At the MACE-MPA-0 (machine-learned potential) level, AsP4TaO10 [Pc] shows a formation enthalpy of -1.84 eV/atom.
At the optB88-vdW level, iron thiophosphate (FePS3) [C2/m] (under biaxial strain of -1.2% in the (001) plane) (remark: not the ground state) shows a net magnetic moment μ of 0.00 μ_B/atom.
According to PET-MAD-S 1.6 (machine-learned potential), AlGaAsSb [R3m] (at p = 1 GPa) (remark: without LO-TO splitting) has a top zone-centre optical mode of 334 cm⁻¹.
According to GGA-PBE, Sn5InY2 [I4/mmm] has a formation enthalpy of -0.44 eV/atom.
At the r²SCAN level, ordered MgS0.5Se0.5 [P3m1] shows a mean atomic volume of 24.4 Å^3/atom.
At the GGA-PBEsol level, CuNi2Co [I-4m2] shows a net magnetic moment μ of 0.69 μ_B/atom.
According to TPSS, AlYN2 [R-3m] has an electron effective mass of 0.31 m_0.
At the PBE+U level, VBiMn2O6 [Cmcm] shows a cell parameter a of 8.296 Å, a b-axis lattice constant of 12.88 Å and a unit cell dimension c of 5.625 Å.
At the GGA-PBE level, ScYTi2O6 [P3m1] (at p = 3 GPa) shows a cell parameter a of 3.408 Å, a unit cell dimension c of 11.11 Å, a density of 4.838 g/cc, a mean NN distance of 2.104 Å, a shortest Ti–neighbor distance in the first coordination shell of 1.999 Å and a distance from Ti to its farthest first-shell neighbor of 2.069 Å.
At the GGA-PBEsol level, NiPtCoRu [Pmmm] (remark: not the ground state) shows a net magnetic moment μ of 0.60 μ_B/atom.
According to r2SCAN+rVV10, Cu2FeGeSe4 [I-42m] (on the lattice of Cu2FeSnSe4) has a net magnetic moment μ of 0.00 μ_B/atom.
At the GGA-PBE level, Pb2Pt3TeS [R3m] (remark: doubtful) shows a cell parameter a of 6.310 Å, a unit cell dimension c of 14.51 Å, a shortest Te–neighbor distance in the first coordination shell of 2.600 Å and a distance from Te to its farthest first-shell neighbor of 2.600 Å.